H-covered Si(001)-2×1, strained by −3.0% in its plane, reaction GeH4(g) + H* → GeH3* + H2(g) (exchange with a surface group; the two bonds swap partners) at a surface Si atom, 2.22 nm² cell | transition-state theory on RPBE//r²SCAN+rVV10 (remark: not checked against measurements; a lower path may exist) | lg(r/s⁻¹) per free surface site, gas → TS, 1 Torr, 400 °C: -17.8 | lg(r/s⁻¹) per free surface site, gas → TS, 1 Torr, 600 °C: -12.9 | lg(r/s⁻¹) per free surface site, gas → TS, 1 Torr, 800 °C: -9.7 | lg(r/s⁻¹) per free surface site, gas → TS, 1 Torr, 1000 °C: -7.5
amorphous SiO$_2$ slab terminated with OH at an areal density of 4.1 nm⁻², etch step (*O)SiF3 + CF4(g) → *OCF3 + SiF4(g) (CF4 breaking the last Si-O back bond; once the site has reacted with 2 HF), Si site, reactant r(Si-F) = 1.56, 1.57, 1.57 Å and r(Si-O) = 1.60 Å, rupture of the 1.60 Å bond, A$_{cell}$ = 1.45 nm² | transition-state theory on HSE06-D3(BJ)//r²SCAN+rVV10 with a CCSD(T) cluster correction (remark: r2SCAN+rVV10 missed its lab check on barriers; one patch of a glass that a learned potential made; one site of one small amorphous model; the surface is metastable, as it has a lower form) | common logarithm of the rate in s⁻¹ per empty site for crossing the barrier from the gas at 1 Torr and 25 °C: -47.8 | common logarithm of the rate in s⁻¹ per empty site for crossing the barrier from the gas at 1 Torr and 250 °C: -26.5 | common logarithm of the rate in s⁻¹ per empty site for crossing the barrier from the gas at 1 Torr and 600 °C: -15.0 | log10 of the elementary-step rate constant in s⁻¹ from the adsorbed state at T = 25 °C: -39.8 | log10 of the elementary-step rate constant in s⁻¹ from the adsorbed state at T = 250 °C: -17.7